Computed values

Task: estimate the r²SCAN result for rhombohedral Nb3MoO6 (space group R3) (+1% biaxial strain in the (0001) plane).
Answer: density of states within about 0.2 eV of the Fermi level 0.671 states/eV per atom, energy relative to the unstrained cell 2.113 meV/atom and mean in-plane stress, positive in tension 3.010 GPa

Task: estimate the PBE result for tetragonal AgGaV2O6 (space group P4/mmm) (on the lattice of AgInV2O6).
Answer: density of states within about 0.2 eV of the Fermi level 0.303 states/eV per atom

Task: estimate the RPBE result for a 2D sheet of ZrMoS4 (+1% biaxial strain in its plane).
Answer: density of states within about 0.2 eV of the Fermi level 0.589 states/eV per atom

Task: estimate the PBEsol result for CuTlO2 (space group P63/mmc) (remark: doubtful).
Answer: density of states within about 0.2 eV of the Fermi level 0.285 states/eV per atom

Q: What does PBEsol give for monoclinic InCuH2O2 (space group C2)?
A: The density of states within about 0.2 eV of the Fermi level is 0.038 states/eV per atom.

Task: estimate the vdW-DF-cx result for Hf4N3 (space group I4/mmm).
Answer: density of states within about 0.2 eV of the Fermi level 0.443 states/eV per atom

Task: estimate the PBEsol result for Ag2SeP (space group R-3m) (at 2.5 GPa).
Answer: density of states within about 0.2 eV of the Fermi level 0.487 states/eV per atom and mean Fermi velocity 7.423 10⁵ m/s

Task: estimate the RPBE result for tetragonal cupric oxide (space group P42/mmc) (at 6 GPa).
Answer: density of states within about 0.2 eV of the Fermi level 0.570 states/eV per atom and mean Fermi velocity 2.896 10⁵ m/s

Q: What does r²SCAN+D3(BJ) give for trigonal SnGe5Si2 (space group P3m1)?
A: The density of states within about 0.2 eV of the Fermi level is 0.057 states/eV per atom.

Q: What does SCAN give for Ba2FeNiO6 (space group P4/mmm)?
A: The density of states within about 0.2 eV of the Fermi level is 0.559 states/eV per atom, the spin polarisation near the Fermi level is -40.54 % and the largest spin moment on one atom is 3.175 μB.

Task: estimate the PBEsol result for orthorhombic HfTiN (space group Cmmm) (+3.6% uniaxial strain along [001], other dimensions held).
Answer: density of states within about 0.2 eV of the Fermi level 0.482 states/eV per atom, energy relative to the unstrained cell 21.94 meV/atom and uniaxial stress, positive in tension 13.93 GPa

Q: What does LDA give for monoclinic MnNi2SnS6 (space group Cm) (-1.5% biaxial strain in the (001) plane)?
A: The density of states within about 0.2 eV of the Fermi level is 0.568 states/eV per atom.